Calculated properties

Task: estimate the PET-OMat-S (machine-learned potential) result for MgSn2HgSe4 (space group Cmmm).
Answer: energy relative to the P2/m order 16.83 meV/atom

Q: What does hybrid DFT (HSE06) give for SrCaSnGeSe4 (space group P1)?
A: The energy relative to the P2/m order is -30.14 meV/atom.